Within PET-OMat-S (machine-learned potential), ZrPt2In5 (space group I4/mmm) is found to have a bulk modulus B$_{0}$ of 85 GPa.